First-principles data

According to ωB97X-D3(BJ), gaseous S2⁻ (doublet, anion of: disulfur) has a Hirshfeld partial charge on each sulfur atom of -0.50 e and a Hirshfeld spin population ρ_spin of each S of 0.50.